Within r²SCAN, Ir₃PaB₂ (P6/mmm) is found to have a density ρ of 16.16 g/cm^3, an E_compound − E_competing phases of 491 meV atom⁻¹, an E_coh of 6.91 eV per atom and a density of states at the Fermi energy of 0.21 per eV per atom.
VZr₂SrN₅ (P2₁/c) was studied in r²SCAN+rVV10, where its density ρ equals 5.17 g/cm^3, its E_compound − E_competing phases equals -24 meV atom⁻¹ and its E_coh equals 6.39 eV per atom.
Within r²SCAN, MoPO₄ (Cmcm) is found to have a density ρ of 4.57 g/cm^3, an E_compound − E_competing phases of 19 meV atom⁻¹ and an E_coh of 5.53 eV per atom.
Within r²SCAN, ZrGa₂NiN₄ (P3̄m1) is found to have a density ρ of 5.70 g/cm^3, an E_compound − E_competing phases of 269 meV atom⁻¹, an E_coh of 4.98 eV per atom and a density of states at the Fermi energy of 0.18 per eV per atom.
Within GGA-PBEsol, TiYGe (Pnma) is found to have a density ρ of 5.71 g/cm^3, an E_compound − E_competing phases of 70 meV atom⁻¹ and a density of states at the Fermi energy of 1.07 per eV per atom.
wurtz-kesterite ZnAg₂SiS₄ was studied in r²SCAN+rVV10, where its density ρ equals 4.42 g/cm^3, its E_compound − E_competing phases equals -12 meV atom⁻¹ and its E_coh equals 3.75 eV per atom. Measurements on it find a density of 4.366 g/cm³ (monoclinic, calculated from X-ray cell).
AlOs₃Tc₄ (Pmma) was studied in r²SCAN, where its density ρ equals 14.51 g/cm^3, its E_compound − E_competing phases equals 95 meV atom⁻¹, its E_coh equals 6.76 eV per atom and its density of states at the Fermi energy equals 0.65 per eV per atom.
Within r²SCAN+rVV10, ScAuTe₃ (C2/m) is found to have a density ρ of 6.97 g/cm^3, an E_compound − E_competing phases of 84 meV atom⁻¹, an E_coh of 3.78 eV per atom and a density of states at the Fermi energy of 0.15 per eV per atom.